Calculated properties

When Sn-doped AlN (P63mc, 2.78% of Al sites substituted, 1.3×10²¹ cm⁻³) (periodic charge-neutral doping, pristine r2SCAN lattice constants, SOC not included) is calculated with r2SCAN (remark: not checked against measurements), the calculated first moment of the majority-spin Sn s-derived in-gap band, measured from the VBM is 3.67 eV, the calculated lowest energy of the majority-spin Sn s-like state in the forbidden gap, measured from the valence-band maximum is 3.48 eV, the calculated maximum energy of the majority-spin Sn s-derived gap states above the VBM is 3.75 eV, the occupancy of the majority-spin in-gap Sn s level is 100 % and the on-site Sn contribution to the majority-channel Sn s state in the forbidden gap is 31 %.